Computed values

Compound & Space group & experiment & Theory & Remark & Formation energy per atom [eV per atom] \\
\hline
Ir$_4$Ni$_3$ & I4/mmm, No. 139 & - & r2SCAN & doubtful: it includes the strain energy of another functional's geometry & 0.06 \\
Cu$_3$Rh$_2$Mo$_3$ & R32, No. 155 & - & RPA@r2SCAN & - & 0.18 \\
Al$_2$In$_4$P$_3$As$_3$ & P3m1, No. 156 & - & r2SCAN & - & -0.46 \\
FeNb$_4$Zr$_2$As$_2$ & Amm2, No. 38 & - & r2SCAN & - & -0.43 \\
ZnSbP & P3m1, No. 156 & - & PBEsol & - & 0.08 \\
GaBSi$_4$Sb$_2$ & I-4, No. 82 & - & r2SCAN & - & 0.14 \\
SnH$_3$BCl$_5$NSi & P2$_1$/m, No. 11 & - & HSE06+D3(BJ) & doubtful: it includes the strain energy of another functional's geometry & -0.75 \\
BeCd$_5$SSe$_5$ & P3m1, No. 156 & - & PET-MAD-S 1.6 (machine-learned potential) & - & -0.72 \\
SnFe$_2$Si & P4/mmm, No. 123 & - & vdW-DF2 & doubtful: it includes the strain energy of another functional's geometry & 0.60 \\
BiAlCd$_2$O$_6$ & R3, No. 146 & - & r2SCAN & - & -1.65 \\
CuBaSeO$_6$ & P312, No. 149 & - & PBEsol & - & -1.18 \\
ZnLu$_2$Si & P4/mmm, No. 123 & - & SevenNet-0 (machine-learned potential) & - & -0.52 \\
Hg$_5$Se$_3$Te$_2$ & Imm2, No. 44 & - & PBEsol & - & -0.17 \\
carbon dioxide (CO$_2$) & P4$_2$/mnm, No. 136 & - & LDA & doubtful: it includes the strain energy of another functional's geometry & -1.40 \\
IrTlS$_2$ & P6$_3$/mmc, No. 194 & - & HSE06 & - & -0.47 \\
As2Te3 & R-3c & As2Te3 (C2/m): formation enthalpy = -9 kcal/mol (298 K) & PBEsol & - & 0.11 \\